{"compound": "aqueous cleavage of the Si-O bond of Si(OH)3-OSi(OH)3 (a cluster model of SiO2) by water (helped by NH4⁺)", "system": "3 additional explicit H₂O, etchant at 1 mol L⁻¹, associative reaction path", "method": "ωB97M-V/SMD//B3LYP-D4", "remark": "this method missed its lab check", "Gibbs free energy of activation ΔG‡ at 25 °C for the greatest climb from the reactants or any previously reached minimum [kJ/mol]": 83.7, "log10 of the pseudo-first-order Eyring rate constant per bond in s⁻¹ at 25 °C and 1 mol/L etchant": -1.9, "common logarithm of the per-bond second-order rate constant k_2 in L mol⁻¹ s⁻¹ (Eyring theory, 25 °C, infinite dilution)": -1.9}
{"compound": "Si-O scission by OH⁻(aq) in Si(OH)3-OSn(OH)3 (Sn silicate cluster)", "system": "3 additional explicit H₂O, etchant at 1 mol L⁻¹, associative reaction path", "method": "ωB97M-V/SMD//B3LYP-D4", "remark": "this method missed its lab check; the metal has fewer neighbors than in many solids, so may react far more easily than its film; the metal may hold too few waters; forms with a further bridge, which can be much lower, were left out", "Gibbs free energy of activation ΔG‡ at 25 °C for the greatest climb from the reactants or any previously reached minimum [kJ/mol]": 98.8, "log10 of the pseudo-first-order Eyring rate constant per bond in s⁻¹ at 25 °C and 1 mol/L etchant": -4.5}
{"compound": "aqueous Si-N bond rupture in the Si(NHSiH3)(OSiH3)(OH)-NHSiH3 cluster model of Si oxynitride with OH⁻ as the etching species", "system": "3 additional explicit H₂O, etchant at 1 mol L⁻¹, associative reaction path", "method": "PBE0-D3(BJ)/SMD//B3LYP-D4", "remark": "this method missed its lab check; ωB97M-V's Si-N barriers are far below those from measured etch rates", "Gibbs free energy of activation ΔG‡ at 25 °C for the greatest climb from the reactants or any previously reached minimum [kJ/mol]": 45.7, "log10 of the pseudo-first-order Eyring rate constant per bond in s⁻¹ at 25 °C and 1 mol/L etchant": 4.8}
{"compound": "Si–Si bond-breaking reaction between HF2⁻ and SiH(GeH3)(SiH3)-SiH3, a cluster model for SiGe, in water", "system": "3 additional explicit H₂O, etchant at 1 mol L⁻¹, associative reaction path", "method": "PBE0-D3(BJ)/SMD//B3LYP-D4", "remark": "this method missed its lab check", "Gibbs free energy of activation ΔG‡ at 25 °C for the greatest climb from the reactants or any previously reached minimum [kJ/mol]": 130.4, "log10 of the pseudo-first-order Eyring rate constant per bond in s⁻¹ at 25 °C and 1 mol/L etchant": -10.1}
{"compound": "Si-N bond scission by aqueous HF in Si(NHSiH3)F2-NHSiH3 (a model cluster for Si3N4)", "system": "3 additional explicit H₂O, etchant at 1 mol L⁻¹, associative reaction path", "method": "r2SCAN-D4/SMD//B3LYP-D4", "remark": "this method missed its lab check; ωB97M-V's Si-N barriers are far below those from measured etch rates", "Gibbs free energy of activation ΔG‡ at 25 °C for the greatest climb from the reactants or any previously reached minimum [kJ/mol]": 33.5, "log10 of the pseudo-first-order Eyring rate constant per bond in s⁻¹ at 25 °C and 1 mol/L etchant": 6.9}
{"compound": "Si–Si bond cleavage in the silicon cluster model SiH2(SiH3)-SiH3 by HF2⁻ in the presence of NH4⁺ in aqueous solution", "system": "3 more waters included explicitly, 1 mol dm⁻³ etchant with its components already associated, proceeds associatively", "method": "LC-ωPBE-D3(BJ)/SMD//B3LYP-D4", "remark": "this method missed its lab check", "Gibbs free energy of activation ΔG‡ at 25 °C for the greatest climb from the reactants or any previously reached minimum [kJ/mol]": 114.4, "base-10 logarithm of the per-bond Eyring rate in s⁻¹ at 25 °C and a pre-associated etchant concentration of 1 mol L⁻¹": -7.2}
{"compound": "B–O bond scission via acidic hydrolysis with H3O⁺(aq) in the B(OH)F–OSi(OH)3 cluster model of borosilicate glass", "system": "3 additional explicit H₂O, etchant at 1 mol L⁻¹, associative reaction path", "method": "r2SCAN-D4/SMD//B3LYP-D4", "remark": "this method missed its lab check; probably too high, as the hydronium must stay beside the bond", "Gibbs free energy of activation ΔG‡ at 25 °C for the greatest climb from the reactants or any previously reached minimum [kJ/mol]": 53.0, "log10 of the pseudo-first-order Eyring rate constant per bond in s⁻¹ at 25 °C and 1 mol/L etchant": 3.5}
{"compound": "aqueous cleavage of the Si-As bond of Si(OH)3-AsH2 (a cluster model of arsenic-doped silicon) by HF2⁻", "system": "3 additional explicit H₂O, etchant at 1 mol L⁻¹, associative reaction path", "method": "ωB97M-V/SMD//B3LYP-D4", "remark": "this method missed its lab check", "Gibbs free energy of activation ΔG‡ at 25 °C for the greatest climb from the reactants or any previously reached minimum [kJ/mol]": 58.2, "log10 of the pseudo-first-order Eyring rate constant per bond in s⁻¹ at 25 °C and 1 mol/L etchant": 2.6, "common logarithm of the per-bond second-order rate constant k_2 in L mol⁻¹ s⁻¹ (Eyring theory, 25 °C, infinite dilution)": 2.6}